Simulation summary

r²SCAN+U gives Li2WSi2O7 in P-1 a hole mass (along a) of 1.6 m_e and a hole mass (at 4° from b) of 27 m_e. r²SCAN+rVV10 gives C2H12Cl6N6Sn in C2/c a hole mass (at 3° from a) of 4.5 m_e, a hole mass (along b) of 9.3 m_e and a hole mass (at 3° from the normal to the ab plane) of 37 m_e. r2SCAN meta-GGA predicts that Sm(IO3)3 in P2_1/c has a hole mass (at 4° from c) of 2.2 m_e, a hole mass (along b) of 7.2 m_e and a hole mass (at 4° from the normal to the bc plane) of 7.4 m_e. r²SCAN+rVV10 gives WO2Cl2 in Pmc2_1 a hole mass (along c) of 1.3 m_e, a hole mass (along a) of 2.6 m_e and a hole mass (along b) of 8.8 m_e. r²SCAN+rVV10 gives C14H13N3O3S in P2_1 a hole mass (along b) of 4.6 m_e and a hole mass (at 2° from a) of 31 m_e. r²SCAN+rVV10 gives K2BiHCl6 in P1 a hole mass (at 25° from c) of 2.9 m_e, a hole mass (at 10° from b) of 8.9 m_e and a hole mass (at 9° from the normal to the bc plane) of 17 m_e. r²SCAN+rVV10 predicts that CsRbGeCl4 in I4mm has a hole mass (in the ab plane) of 0.15 m_e. r2SCAN meta-GGA predicts that Ca4BiPO in I4mm has a hole mass (in the ab plane) of 0.31 m_e and a hole mass (along c) of 2.3 m_e. r2SCAN meta-GGA predicts that Na2YbWO4(PO4) in Ibca has a hole mass (along a) of 20 m_e and a hole mass (along b) of 32 m_e. r²SCAN+rVV10 predicts that C16H17ClO2Sn in Cc has a hole mass (at 8° from c) of 9.4 m_e, a hole mass (along b) of 26 m_e and a hole mass (at 8° from the normal to the bc plane) of 46 m_e. r2SCAN meta-GGA predicts that AcIrH4 in C2/c has a hole mass (at 10° from [10−1]) of 1.1 m_e, a hole mass (along b) of 4.8 m_e and a hole mass (at 6° from [101]) of 5.7 m_e. r²SCAN+U gives NaPb2MnF11 in C2/m a hole mass (along c) of 1.5 m_e. r²SCAN+rVV10 predicts that C8H6AgF6N4P in Fdd2 has a hole mass (along a) of 3.7 m_e, a hole mass (along c) of 7.2 m_e and a hole mass (along b) of 21 m_e. r²SCAN+rVV10 predicts that CsSrPrBr6 in P-31c has a hole mass (in the ab plane) of 11 m_e and a hole mass (along c) of 2.0 m_e. r2SCAN meta-GGA predicts that warwickite-type MgGaO(BO3) has a hole mass (along c) of 1.1 m_e, a hole mass (along b) of 4.0 m_e and a hole mass (along a) of 32 m_e. r2SCAN meta-GGA predicts that ordered Hg0.5Zn0.5S in I-42d has a hole mass (in the ab plane) of 0.78 m_e and a hole mass (along c) of 0.72 m_e. r²SCAN+rVV10 gives C7H14O6 in C2 a hole mass (at 10° from the normal to the ab plane) of 21 m_e and a hole mass (at 10° from a) of 47 m_e. r²SCAN+rVV10 predicts that K3TeS2 in P-62m has a hole mass (in the ab plane) of 8.1 m_e and a hole mass (along c) of 0.54 m_e. r2SCAN meta-GGA gives KGaAsH in P3m1 a hole mass (in the ab plane) of 0.34 m_e and a hole mass (along c) of 25 m_e. r²SCAN+rVV10 gives NbBrCl3 in C2/m a hole mass (along b) of 11 m_e. r²SCAN+rVV10 predicts that Cs2Ho2HfTe6 in C2/m has a hole mass (along b) of 0.31 m_e, a hole mass (along a) of 0.31 m_e and a hole mass (normal to the ab plane) of 11 m_e. r²SCAN+U predicts that TlCrP2O7 in P2_1/c has a hole mass (along b) of 14 m_e, a hole mass (at 2° from c) of 19 m_e and a hole mass (at 2° from the normal to the bc plane) of 33 m_e. r2SCAN meta-GGA predicts that scheelite SrWO4 in I41/a has a hole mass (in the ab plane) of 2.7 m_e and a hole mass (along c) of 12 m_e. r2SCAN meta-GGA gives NaMnTiS3 in P-1 a hole mass (at 13° from b) of 3.6 m_e and a hole mass (at 7° from c) of 5.8 m_e.